Simulation summary

Formula, Symmetry, Method, Remark, "E_mix (ref. Ca3NSb and Ba3NSb, both Pm-3m) [meV/atom]"
BaCa2NSb, P4/mmm, MACE-MPA-0+D3(BJ) (machine-learned potential), doubtful: the cell and its end members may not have kept one structure, 108.4